Simulation summary

When the (110) Ge1 N2 Zn1 surface (I-42d) (4.8 Å film) is calculated with HSE06, the theoretical energy gap is 2.59 eV. When bulk Ge1 N2 Zn1 (orthorhombic, Pna21) is measured, the band gap is 3.3 eV.
We ran SevenNet-l3i5 (machine-learned potential) on the (110) C3 Hf2 Zr1 surface (I4/mmm) (9.3 Å film) and found that its surface energy γ is 1.83 J/m².